{"compound": "C11H24Cl6Tl2Te2", "space_group": "P-1", "method": "HSE06+D3", "electron effective mass [mₑ]": 1.79}
{"compound": "SrCaS2O8", "space_group": "R-3", "method": "PBEsol+D3(BJ)", "electron effective mass [mₑ]": 0.49}
{"compound": "In4GaAlAs6", "space_group": "Cm", "method": "r2SCAN+D3(BJ)", "electron effective mass [mₑ]": 0.03}
{"compound": "NaLi2AcP2", "space_group": "P-3m1", "method": "WC", "electron effective mass [mₑ]": 0.41}
{"compound": "TlNiGaF6", "space_group": "P312", "method": "r2SCAN", "electron effective mass [mₑ]": 3.98}
{"compound": "demicheleite-(Br) (bismuth thiobromide)", "space_group": "Pnma", "system": "(010) plane strained biaxially by +2.4%", "method": "LDA", "electron effective mass [mₑ]": 0.37}
{"compound": "As4S2TeSeCl4", "space_group": "Cm", "method": "r2SCAN+D3(BJ)", "electron effective mass [mₑ]": 0.56}
{"compound": "Ca2ZrO4", "space_group": "I4/mmm", "method": "PBEsol", "remark": "doubtful", "electron effective mass [mₑ]": 0.52}
{"compound": "AgS2TaO7", "space_group": "Cmcm", "method": "rev-vdW-DF2", "remark": "doubtful", "electron effective mass [mₑ]": 2.15}
{"compound": "wurtzite cadmium(II) selenide", "system": "+1.2% axial strain in the [1-100] direction", "method": "mBJ", "electron effective mass [mₑ]": 0.17, "measured": "unstrained CdSe (wurtzite, P63mc): electron mass 0.13 m_e (300 K)"}
{"compound": "ytterbium oxysulfide", "space_group": "P-3m1", "system": "at 3 GPa", "method": "PBEsol", "remark": "doubtful", "electron effective mass [mₑ]": 0.63}
{"compound": "carbon diselenide", "space_group": "P42/mnm", "method": "r2SCAN+D3(BJ)", "remark": "doubtful", "electron effective mass [mₑ]": 1.13}
{"compound": "NiMn2TiO6", "space_group": "R3", "method": "r2SCAN", "remark": "doubtful", "electron effective mass [mₑ]": 5.73}
{"compound": "PbH3Br", "space_group": "Cmc21", "method": "rev-vdW-DF2", "electron effective mass [mₑ]": 0.37}
{"compound": "Sr4Bi2Se", "space_group": "I4/mmm", "method": "TM", "remark": "doubtful: the gap is so narrow that the bands may be inverted", "electron effective mass [mₑ]": 0.06}
{"compound": "wolframite-type GaTaO4", "space_group": "P2/c", "system": "-2% biaxial strain in the (010) plane", "method": "r2SCAN", "electron effective mass [mₑ]": 0.93}
{"compound": "Ba2PbZr3O9", "space_group": "C2", "system": "(100) plane strained biaxially by +2.4%", "method": "r2SCAN", "electron effective mass [mₑ]": 0.70}
{"compound": "Li4HF3", "space_group": "Pm-3m", "method": "PBEsol", "electron effective mass [mₑ]": 1.25}
{"compound": "NaBa2O6At", "space_group": "Fm-3m", "method": "mBJ", "electron effective mass [mₑ]": 0.71}
{"compound": "Mg3Zn3S5Se", "space_group": "P1", "system": "+2.4% uniaxial strain along [100], other dimensions held", "method": "r2SCAN", "electron effective mass [mₑ]": 0.22}
{"compound": "perovskite rubidium calcium hydride", "system": "+2.4% biaxial strain in (001), no Poisson relaxation", "method": "AK13", "remark": "doubtful", "electron effective mass [mₑ]": 0.94}
{"compound": "BaAgAlF6", "space_group": "P312", "system": "at 1.5 GPa", "method": "r2SCAN", "electron effective mass [mₑ]": 0.61}
{"compound": "LuF3", "space_group": "Pmmn", "method": "r2SCAN", "electron effective mass [mₑ]": 0.60}
{"compound": "ordered Mg0.25Zn0.75Te", "space_group": "P-43m", "method": "HISS", "electron effective mass [mₑ]": 0.14}
{"compound": "PbLa2ZrO6", "space_group": "R32", "method": "r2SCAN", "electron effective mass [mₑ]": 1.77}
{"compound": "36H-SiC", "space_group": "P3m1", "method": "HSE06", "electron effective mass [mₑ]": 0.48, "measured": "SiC (phase not stated): electron mass 0.6 m_e (mean value)"}
{"compound": "Ba2ZnAsSb", "space_group": "Cmc21", "method": "PBEsol+D3", "electron effective mass [mₑ]": 0.49}
{"compound": "C18H16N4O2", "space_group": "P-1", "system": "at 6 GPa", "method": "LMBJ", "remark": "doubtful", "electron effective mass [mₑ]": 4.63}
{"compound": "CuGaSi2O6", "space_group": "R3", "system": "(0001) plane strained biaxially by +2%", "method": "rSCAN", "electron effective mass [mₑ]": 0.36}
{"compound": "MgK2SiTeSe3", "space_group": "Cm", "system": "with the lattice vectors of MgTl2SiTeSe3", "method": "LDA", "electron effective mass [mₑ]": 0.45}
{"compound": "C3H3BrO2", "space_group": "Cmc21", "system": "at 4 GPa", "method": "vdW-DF-C09", "remark": "doubtful", "electron effective mass [mₑ]": 2.75}
{"compound": "Mg6SnO8", "space_group": "Fm-3m", "system": "+1.5% biaxial strain in (001), no Poisson relaxation", "method": "r2SCAN", "electron effective mass [mₑ]": 0.35}